Simulation summary

r2SCAN meta-GGA predicts that tetragonal LaNi2GaSb (P4/nmm, tetragonal) has an unscreened Drude plasma energy of 3.86 eV, a lowest of the three principal unscreened plasma energies of 2.98 eV, a ħω of the lowest plasmon of 14.01 eV, a plasmonic figure of merit −ε′/ε″ at 633 nm of 0.04, a percentage of solar radiation absorbed by an opaque slab of 46 % and a T_lum (film thickness 10 nm) of 37 %.
r²SCAN+rVV10 gives monoclinic Tl2SrUSe4 (P2/m, monoclinic) a maximum spin moment within an atomic sphere of 2.02 μ_B.
r2SCAN meta-GGA predicts that hexagonal Zr2In (P6_3/mmc, hexagonal) has a theoretical energy gap of 0.0 eV.
r2SCAN meta-GGA predicts that orthorhombic YCo2Al (Pmma, orthorhombic) has a Fermi-level DOS projected onto Y 4d orbitals (per eV per Y atom) of 0.57, a Fermi-level DOS projected onto Co 3d orbitals (per eV per Co atom) of 0.75 and a Fermi-level DOS projected onto Al 3p orbitals (per eV per Al atom) of 0.25.
r2SCAN meta-GGA gives orthorhombic Sr3O2(AsO4) (Cmc2_1, orthorhombic) a theoretical direct band gap of 1.42 eV.
r²SCAN+rVV10 gives triclinic K2VSe3 (P-1, triclinic) a V/N of 30 Å^3/atom.
r²SCAN+rVV10 shifted to the HSE06 gap gives orthorhombic Rb5O2F (Cmcm, orthorhombic) a theoretical absorption edge offset above Eg of 0.16 eV, a direct absorption onset at α = 10 μm⁻¹ of 2.30 eV, a linear absorption coefficient (direct transitions, 589 nm) of 8.9 per μm and a η_max of an ideal 0.5 μm thick solar cell (direct transitions only) of 27.6 %.
r2SCAN meta-GGA predicts that hexagonal Hf2BiAs (P6_3/mmc, hexagonal) has a minimum Hf–As interatomic distance of 2.66 Å and a minimum Hf–Bi interatomic distance of 3.00 Å.
r2SCAN meta-GGA gives cubic Li2MgPb (Fm-3m, cubic) a real part of the dielectric constant at a wavelength of 633 nm of 36 and an imaginary part of the dielectric function at 633 nm of 32.
r2SCAN meta-GGA predicts that triclinic YNpO4(OH)2 (P-1, triclinic) has a theoretical lowest direct bandgap including spin-orbit interaction of 1.23 eV.
r2SCAN meta-GGA gives K3LiMo2O8 (P-3m1) an electron effective mass m* of 7.40 mₑ.
r2SCAN meta-GGA gives tetragonal ScGa (I4_1/amd, tetragonal) a ħω_p of 3.06 eV, a square root of the mean-square Fermi velocity of 3.18 ×10⁵ m/s, a ρ0λ product of 18.1 ×10⁻¹⁶ Ω m², a lowest free-carrier plasma energy of 2.29 eV, a maximum Drude plasma frequency of 3.38 eV and a resistivity–mean free path product along the best axis of 15.1 ×10⁻¹⁶ Ω m².